DFT results

HfSnS4 (space group #156), selenium substitutional on sulfur (site 2 of 4), 1/16 substitution / PBE+D3(BJ) / unit-cell edge length a 3.644 Å / cell length c 11.72 Å / mean dopant-site bond length (CN = 3) 2.680 Å / per-atom volume change ΔV/V_0 1.011 %
In2Ga4P3Sb3 (space group Pmm2), Si substituting for Ga (next to 4 Sb), 1 in 8 / WC (remark: doubtful: it includes the strain energy of another functional's geometry) / ΔE_sub 1.06 eV